Simulation summary

| compound | symmetry | system | functional | result |
|---|---|---|---|---|
| ordered Hf0.5Ti0.5W2 | F-43m, No. 216 | - | GGA-PBE | volume 17.9 Å³/atom |
| niobium(IV) selenide | - | 2D form, strained -2.4% along both in-plane axes | GGA-PBE | work function 5.44 eV |